First-principles data

NaCaCuSi (space group Pmn2₁) was studied in r²SCAN, where its calculated least direct gap equals 0.21 eV.